First-principles data

formula, system, method, remark, ε∞ (mean)
"monoclinic (P21/c) ZrO2 with La on 12.5% of the cation sites and compensating vacancies on 3.12% of the O sites, with the dopants filling adjacent cation planes in turn, normal to the polar phase's a axis", "Zr28La4O62 supercell, zero stress", r²SCAN, not checked against measurements, 4.77
Hf0.5Zr0.5O2 (polar orthorhombic Pca2₁) doped with Fe on 18.8% of the cation sublattice and charge-balanced by vacancies on 4.69% of O sites, "zero external stress, random alloy modelled by one Hf13Zr13Fe6O61 SQS", r²SCAN, not checked against measurements; an electronic state is unsure, 5.14